According to HSE12, CH₃Cl in Cmc2₁ has a calculated smallest direct gap of 7.708 eV.